{"compound": "AlB2-type TaB2", "method": "PBEsol", "remark": "without LO-TO splitting", "maximum zone-center phonon frequency (no LO-TO splitting) [cm-1]": 814}
{"compound": "Ag4BN2Cl", "space_group": "P4/mmm", "method": "PET-OMAD-S (machine-learned potential)", "remark": "without LO-TO splitting", "maximum zone-center phonon frequency (no LO-TO splitting) [cm-1]": 1522}
{"compound": "orthorhombic SrCoSO", "space_group": "Cmcm", "method": "MACE-MPA-0 (machine-learned potential)", "remark": "not the ground state; without LO-TO splitting", "maximum zone-center phonon frequency (no LO-TO splitting) [cm-1]": 308}
{"compound": "Al2PAs", "space_group": "R3m", "system": "-2.4% biaxial strain in the (0001) plane", "method": "PBEsol", "remark": "without LO-TO splitting", "maximum zone-center phonon frequency (no LO-TO splitting) [cm-1]": 434}